First-principles data

amorphous InGaZnO4 cooled from the melt at 270 K/ps, O atom (bonded to 2 In and 1 Zn; 2.77 Å from the defect) at an O vacancy holding one H (charge +1; as H on metal; the missing O was bonded to 2 In and 1 Ga; nearest metals Ga at 1.9 Å, In at 2.3 Å, In at 2.6 Å, Zn at 2.8 Å and In at 3.1 Å) | r²SCAN (remark: not checked against measurements; a learned potential made the glass; without the cell's charged background, about 0.2 eV higher per unit of positive charge; with the core hole its sign may differ) | initial-state ΔBE(O 1s) vs. the O mean in the defect-free film: 0.32 eV | ΔE_B(O 1s, initial state) with respect to the same site in the defect-free cell: 0.34 eV